Computed values

Ba<sub>3</sub>SrFe<sub>2</sub>Se<sub>9</sub> (space group P3m1), at 6 GPa by DFT (r2SCAN) (remark: not the ground state) -> D<sub>calc</sub> 5.870 g/cm3, average nearest-neighbour interatomic distance 2.593 Å, shortest bond length from Ba to its first coordination sphere 3.403 Å, volume change -15.72 %
CsRbWO<sub>4</sub> (space group I-4) by r2SCAN+rVV10 -> formation enthalpy -2.28 eV atom⁻¹